DFT results

formula  symmetry  system  theory  average electron effective mass [m₀]  experimental value
SrZrP2O8  P-3m1  -  HSE06 hybrid DFT  0.79  -
Mg2Al2Se3Te2  P-3m1  -  r²SCAN+D3(BJ)  0.32  -
SiO<sub>2</sub> (silicon(IV) oxide)  #182  -2.4% [11-20] uniaxial strain, lateral dimensions fixed  r2SCAN meta-GGA  0.56  SiO2 (amorphous): electron mass 0.5 m_e (film, tunnelling effective mass, thermally grown thin oxide, Fowler-Nordheim tunnelling)
Cs<sub>2</sub>CuBrCl<sub>6</sub>  #139  -  DFT-LDA  0.43  -